Simulation summary

At the r2SCAN+rVV10 level, the reaction Si-O + H2 → Si-H + H-O of one molecule with one Si-O bond in OSG (SiCOH) with a Si-CH2-Si to Si-O-Si ratio of 1:3 (Si32C16O48H32 cell) (reactant complex, for one Si–O bond (1.63 Å, Si–O–Si angle 138°) chosen for a low-lying TS, with 3 O and 1 C around the attacked Si and 2 Si around the leaving O) (remark: the glass is a bond-switching model) shows a Bader effective charge of the Si being attacked of 3.14 e, an atoms-in-molecules (AIM) net charge of the leaving oxygen of -1.64 e, a net Bader charge on the reacting molecule's attacking H of 0.01 e and a Bader charge on the transferred H atom of -0.01 e.

At the r2SCAN+rVV10 on r2SCAN geometries level, an interstitial Mg atom in a-SiOₓ (x = 1.5) (charge state 0, averaged over the lowest-energy site in each cell) (remark: not checked against measurements; the glass is a bond-switching model; the glass settled further in some cells) shows an insertion energy relative to bulk Mg of 0.76 eV and a solution energy relative to an isolated Mg atom of -1.06 eV.